Q: What does r2SCAN give for rhombohedral Sc6WO12 (R-3)?
A: The static dielectric constant is 30.3.